First-principles data

formula, case, theory, remark, "mean H-Co ICOHP (added H bonded to 3 Co, in an hcp hollow) [eV]", "mean H-Co bond order ICOBI (added H bonded to 3 Co, in an hcp hollow)"
"H-adsorbed Co(0001) (θ = 28.5 H/nm², initially adsorbate-free surface)", 0.63 nm² cell, r²SCAN+rVV10, a lower structure may exist; from a provisional projection, -1.52, 0.21